DFT results

We ran PBEsol+DMFT on CdI2-type NiO2 (-1.5% axial strain in the [0001] direction) and found that its largest lasting moment of a d shell in the paramagnet is 0.039 μB and its largest instantaneous moment of a d shell is 1.191 μB.